ZnCd3Te4 [P3m1] by LDA => hole conductivity effective mass (directional harmonic mean) 0.173 m_0, Voigt–Reuss–Hill shear modulus 14.83 GPa, Hill-averaged Young's modulus 40.37 GPa, C11 68.94 GPa, C12 40.23 GPa